r²SCAN gives hcp Rh [P63/mmc] a resistivity–mean free path product along the worst axis of 4.44 ×10⁻¹⁶ Ω m².
r²SCAN gives NiSiSb [P21/c] a real part ε1 of the complex permittivity for 633 nm light of 13 and an imaginary relative permittivity (2nk) at 633 nm of 39.
r2SCAN+U gives Mn2O11Si4 [#2] a formation energy per atom of -2.72 eV per atom.
r2SCAN+rVV10 predicts that barium aluminum bromide (BaAl3Br12) [#161] has an absolute value of eQV_zz/h at the aluminum nucleus of 3.60 MHz and a highest zero-field quadrupole resonance frequency of the Al nuclei of 1.06 MHz.
r²SCAN predicts that Ca2CoAl4Ge2 [I4/mmm] has a Ca-site Vzz of 1.06 ×10²¹ V/m², a Ca quadrupolar asymmetry parameter ηQ of 0.00, an absolute value of eQV_zz/h at the calcium nucleus of 1.05 MHz, a highest zero-field quadrupole resonance frequency of the Ca nuclei of 0.224 MHz, a Co-site Vzz of -0.95 ×10²¹ V/m² and a Co quadrupolar asymmetry parameter ηQ of 0.00.
r²SCAN predicts that AcMg4In2 intermetallic [#166] has a DOS at the Fermi level of 0.34 per eV per atom.
r2SCAN shifted to the HSE06 gap predicts that sodium calcium palladium oxide (Na2CaPd2O6) [#12] has an E_onset (direct absorption, α = 1/μm) of 2.86 eV, a calculated absorption edge offset above Eg of 0.24 eV, an E_onset (direct absorption, α = 10/μm) of 3.01 eV, a direct contribution to the absorption coefficient at 589 nm of 0.00 per μm and an ideal PCE at 0.5 μm absorber thickness (direct transitions only) of 5.7 %.
HSE06 predicts that bismuth iridium oxide (Bi4Ir2O11) [#2] has a largest sphere-integrated Ir moment magnitude of 0.69 μ_B and a largest sphere-integrated O moment magnitude of 0.13 μ_B.